First-principles data

- HfRuPtSi2 (I-4m2): r²SCAN (remark: without LO-TO splitting) top zone-centre optical mode 571 cm-1
- half-Heusler lithium zinc phosphide: GGA-PBEsol formation enthalpy -0.6 eV atom⁻¹
- RhAl3 (P-6m2): DFT-LDA (remark: doubtful) mean Fermi velocity ⟨vF⟩ 5.576 10⁵ m/s
- Al2GaP2As (I-4m2): GFN1-xTB (tight binding) K0 68 GPa